Calculated properties

compound  space group  system  theory  result
SnSeS  P2_1/c  -  an optimally tuned hybrid (PBE-based, with a spin-orbit correction)  calculated excess of the least direct gap over the band gap, by the optimally tuned hybrid 0.00 eV
sinoite (Si2ON2)  -  (110)-oriented surface, atoms: as cut  r2SCAN  semilocal ionisation energy 6.44 eV; semilocal electron affinity 0.86 eV